Calculated properties

| Formula | Space group | Theory | Remark | Computed band gap of the surface at the semilocal level [eV] |
|---|---|---|---|---|
| MgBeTe2 | I-42d | a search for surface states (r²SCAN+rVV10) | may differ on a face or cut of like energy | 2.47 |
| chalcopyrite MgSiAs2 | I-42d | a search for surface states (r²SCAN) | may differ on a face or cut of like energy | 1.08 |